First-principles data

The reaction Hf-N + H2O → Hf-OH + H-N of one molecule with one Hf-N bond in a-Hf2Si2O5N2 (at one 2.01 Å bond picked for a low transition state, with the attacked Hf bonded to 3 O and 2 N, and the leaving N to 4 Hf at angles of 96°, 103° and 151° to the bond, with the molecule beside it, before it reacts) was studied in r2SCAN+rVV10 (remark: a learned potential made the glass; other bonds change too), where its net Bader charge of the hafnium atom under attack equals 2.45 e, its net Bader charge on the departing N equals -1.73 e, its Bader effective charge of the O atom originating from the molecule equals -1.35 e and its net Bader charge on the transferring H equals 0.66 e. The reaction Hf-O + CH3OH → Hf-OCH3 + H-O of one molecule with one Hf-O bond in a-HfO2 (at one 2.2 Å bond picked as typical, with the attacked Hf bonded to 8 O, and the leaving O to 3 Hf at angles of 103° and 144° to the bond, before the molecule comes) was studied in r2SCAN+rVV10 (remark: a learned potential made the glass), where its net Bader charge of the hafnium atom under attack equals 2.68 e and its net Bader charge on the departing O equals -1.30 e.